Compound & Symmetry & Case & Functional & Remark & Result \\
\hline
Sc$_{3}$In$_{3}$Ga$_{2}$N$_{8}$ & Pm, No. 6 & - & DFT-PBEsol & - & calculated widest gap near the Fermi level 1.298 eV; calculated gap between filled and empty levels 1.298 eV \\
Ca$_{2}$MgPd$_{2}$ & Immm, No. 71 & (100) surface plane, 6.5 Å thick layer & mBEEF & - & work function 3.53 eV \\
nevskite (bismuth monoselenide) & - & Si replacing Bi (Si$_{\mathrm{Bi}}$) (site 2 of 3), 5.56% Si substitution & vdW-DF-C09 & doubtful & net spin moment of the cell 0.386 μB; largest spin moment on one atom 0.040 μB \\
Nb3MoN4 & Amm2 & C substituting for N (next to 1 Mo and 5 Nb), 12.5% C & SOGGA & - & density of states within about 0.4 eV of the Fermi level 0.156 states/eV per atom \\
MgVRu2 & P4/mmm & (110) surface, 6.3 Å film & r2SCAN+rVV10 & doubtful & density of states within about 0.2 eV of the Fermi level 0.924 states/eV per atom \\
Ti$_{3}$Ru$_{2}$ & P4/mmm, No. 123 & (110) surface plane, 6.5 Å thick layer & DFT-HSE06 & - & density of states within about 0.2 eV of the Fermi level 0.539 states/eV per atom \\
Nb4SiC2 & Cmcm & In substituting for Si, 1 in 6 & BEEF-vdW & doubtful: it includes the strain energy of another functional's geometry & substitution energy 2.46 eV \\
Ta$_{5}$B$_{2}$Ge & Fmmm, No. 69 & Nb replacing Ta (Nb$_{\mathrm{Ta}}$) (4-fold site), 1/20 substitution & r2SCAN+SOC & - & density of states within about 0.4 eV of the Fermi level 0.313 states/eV per atom \\
Mg$_{2}$Ti$_{3}$AlS$_{8}$ & R-3m, No. 166 & neutral Mg antisite on the Ti site (Mg$_{\mathrm{Ti}}$), 28-atom simulation cell & TM & - & density of states within about 0.4 eV of the Fermi level 0.395 states/eV per atom; spin polarisation near the Fermi level 77.81 %; net spin moment of the cell 3.993 μB; largest spin moment on one atom 0.706 μB \\
CoAg$_{2}$Al$_{2}$ & R3m, No. 160 & Cu replacing Co (Cu$_{\mathrm{Co}}$), 1/7 substitution & DFT-r2SCAN & - & lattice constant a 2.835 Å; lattice constant c 32.81 Å; mean distance from the doped site to its 12 nearest neighbours 2.766 Å; change in volume per atom 0.466 % \\
ScAsSe & Pnma, No. 62 & (001) surface plane, 13.6 Å thick layer & DFT (LDA) & - & ionization energy 4.94 eV \\
CsLuTe$_{2}$ & P6$_{3}$/mmc, No. 194 & (11-20) surface plane, 11.0 Å thick layer & DFT-PBEsol & - & surface energy 0.42 J/m2 \\